Within r2SCAN meta-GGA, PtZn2Ge [P6_3/mmc] is found to have a shortest Pt–Ge bond length of 2.48 Å and a shortest Pt–Zn bond length of 2.61 Å. Within r2SCAN meta-GGA, Cs2SiH4F2 [C2/m] is found to have a shortest Si–H bond length of 1.58 Å, a shortest Si–F bond length of 1.78 Å and a shortest Cs–H bond length of 3.01 Å. Within r2SCAN meta-GGA, LiThPt [P4/nmm] is found to have a nearest-neighbour Li–Li distance of 2.87 Å and a shortest Th–Pt bond length of 2.89 Å. InCrCl4 [C2/c] was studied in r2SCAN+U+rVV10, where its shortest Cr–Cl bond length equals 2.31 Å and its shortest In–Cl bond length equals 3.01 Å. Sr2LuWO6 [C2/m] was studied in r2SCAN+U, where its shortest W–O bond length equals 1.92 Å, its shortest Lu–O bond length equals 2.18 Å and its shortest Sr–O bond length equals 2.54 Å. Zn2Fe3VO8 [C2/m] was studied in r2SCAN+U, where its shortest Zn–O bond length equals 1.96 Å, its shortest V–O bond length equals 2.00 Å and its shortest Fe–O bond length equals 2.02 Å. Within r2SCAN+U, ScWO4 [Cmmm] is found to have a shortest W–O bond length of 1.90 Å and a shortest Sc–O bond length of 2.10 Å. Within r2SCAN+rVV10, La8GeAs3Se4 [R-3m] is found to have a shortest La–Ge bond length of 3.03 Å, a shortest La–As bond length of 3.04 Å and a shortest La–Se bond length of 3.10 Å. CuZn2WO6 [P2_1/c] was studied in r2SCAN+U, where its shortest Cu–O bond length equals 1.87 Å, its shortest W–O bond length equals 1.89 Å and its shortest Zn–O bond length equals 1.98 Å. Within r2SCAN meta-GGA, LaIrCuZn [R3m] is found to have a shortest Ir–Zn bond length of 2.52 Å, a shortest Cu–Zn bond length of 2.56 Å and a shortest La–Cu bond length of 2.87 Å. Within r2SCAN meta-GGA, Sc2AgZn [Fm-3m] is found to have a shortest Sc–Ag bond length of 2.93 Å and a shortest Sc–Zn bond length of 2.93 Å. Within r2SCAN meta-GGA, Sc2Pd5Si3 [Cmc21] is found to have a shortest Pd–Si bond length of 2.34 Å, a shortest Sc–Si bond length of 2.71 Å and a shortest Sc–Pd bond length of 2.82 Å.